Task: estimate the RPBE on r2SCAN geometries result for the ruthenium interstitial in HfB2 (P6/mmm) (remark: not checked against measurements; may not be converged with the cell's size; it pushes an atom of B off its site).
Answer: E_sol(Ru) vs. bulk Ru 9.07 eV

Task: estimate the RPBE on r2SCAN geometries result for an additional tantalum atom in the amorphous TaN matrix (relaxed from the largest voids, mean over sites) (remark: not checked against measurements; a learned potential made the glass).
Answer: incorporation energy with respect to bulk Ta 0.55 eV

Q: What does rev-vdW-DF2 on r2SCAN+rVV10 geometries give for one Xe atom in densified amorphous SiO2 (at one cell's lowest site, centred 2.69 Å from the nearest atom of the undisturbed glass, closest contact Xe to O 3.01 Å) (remark: not checked against measurements; the glass is a bond-switching model)?
A: The gas insertion energy E_ins (w.r.t. the free gas, negative for binding) is 0.88 eV.

Task: estimate the r2SCAN+rVV10 on rescaled r2SCAN geometries result for F bound to a monovacancy in Ag (Fm-3m) (F next to 12 Ag, including the vacancy's formation, F taken from HF with release of H2) (remark: not checked against measurements).
Answer: solution energy E_sol excluding zero-point energy 1.08 eV

Q: What does PBEsol on rescaled r2SCAN geometries give for the bound N–vacancy pair, with the vacancy on the Ti site, in TiSi2 (Fddd) (N next to 2 Si, including the vacancy's formation, N taken from N2 gas, removed Ti referred to the pure element) (remark: not checked against measurements)?
A: The solution energy E_sol excluding zero-point energy is 4.04 eV and the dissolution energy with r2SCAN zero-point correction is 4.06 eV.

Q: What does PBEsol on r2SCAN geometries give for a single Ca impurity in carbon-doped silicon oxide (SiCOH) with 25% CH2 bridging (charge +2, Fermi level at mid-gap, mean over cells' lowest sites) (remark: not checked against measurements; the glass is a bond-switching model)?
A: The incorporation energy with respect to bulk Ca is -0.66 eV and the solution energy relative to a free calcium atom is -2.76 eV.

Q: What does optB86b-vdW on r2SCAN geometries give for a silicon atom occupying a tungsten lattice site in W2C (P-31m) (remark: not checked against measurements)?
A: The solution energy of Si relative to bulk Si and bulk W is 1.88 eV.

Task: estimate the r2SCAN+rVV10 on r2SCAN geometries result for an additional copper atom in the amorphous HfO2 matrix (charge 0, mean over cells' lowest sites) (remark: not checked against measurements; a learned potential made the glass; charge or spin leaves the guest in some cells; the glass settled further in some cells).
Answer: incorporation energy with respect to bulk Cu 2.31 eV and solution energy relative to a free copper atom -1.82 eV

Task: estimate the RPBE on r2SCAN geometries result for an additional hafnium atom in the amorphous W2N matrix (relaxed from the largest voids, mean over sites) (remark: not checked against measurements; a learned potential made the glass).
Answer: incorporation energy with respect to bulk Hf -1.17 eV

Task: estimate the PBE0-D3(BJ) on r2SCAN+rVV10 geometries result for one H2 molecule in organosilicate glass (SiCOH) with one methyl group to each Si (modelled as Si22C22O33H66) (at one cell's lowest site, centred 2.37 Å from the nearest atom of the undisturbed glass, closest contact H to H 2.50 Å) (remark: not checked against measurements; the glass is a bond-switching model).
Answer: gas insertion energy E_ins (w.r.t. the free gas, negative for binding) -0.10 eV

Q: What does RPBE on r2SCAN geometries give for an additional tungsten atom in the amorphous WN matrix (relaxed from the largest voids, mean over sites) (remark: not checked against measurements; a learned potential made the glass)?
A: The incorporation energy with respect to bulk W is 0.89 eV.

Task: estimate the r2SCAN+rVV10 result for one NH3 molecule in Si32C16O48H32 model of organosilicate glass (SiCOH) in which one bridge in four is CH2 (at one cell's lowest site, centred 2.08 Å from the nearest atom of the undisturbed glass, closest contact H to H 2.28 Å) (remark: not checked against measurements; the glass is a bond-switching model).
Answer: gas insertion energy E_ins (w.r.t. the free gas, negative for binding) -0.44 eV and ΔZPE of dissolution 0.06 eV

Task: estimate the r2SCAN on r2SCAN+rVV10 geometries result for one CH4 molecule in hydrogenated amorphous SiCN with 39 atomic percent hydrogen (simulated as Si36N22C28H54) (at one cell's lowest site, centred 2.17 Å from the nearest atom of the undisturbed glass, closest contact H to H 2.11 Å) (remark: not checked against measurements; the glass is a bond-switching model).
Answer: gas insertion energy E_ins (w.r.t. the free gas, negative for binding) 0.05 eV

Task: estimate the PBEsol on r2SCAN geometries result for a molybdenum atom occupying a zirconium lattice site in ZrB2 (P6/mmm) (rich limits set by the pure elements or spontaneous vacancies, ignoring other compounds) (remark: not checked against measurements; may not be converged with the cell's size).
Answer: dissolution energy of Mo from bulk Mo (Zr-rich) 2.39 eV and dissolution energy of Mo from bulk Mo (B-rich) -0.86 eV

Q: What does RPBE on r2SCAN geometries give for a gold atom occupying an aluminum lattice site in Al3Sc (Pm-3m) (remark: not checked against measurements)?
A: The solution energy of Au relative to bulk Au and bulk Al is -0.71 eV.

Q: What does r2SCAN+rVV10 give for one H2O molecule in a-ZrO2 (at one cell's lowest site, centred 1.95 Å from the nearest atom of the undisturbed glass, closest contact H to O 1.36 Å) (remark: not checked against measurements; a learned potential made the glass; bonds of the glass change; for the intact gas, which may also react with the glass)?
A: The gas insertion energy E_ins (w.r.t. the free gas, negative for binding) is -0.30 eV and the ΔZPE of dissolution is 0.10 eV.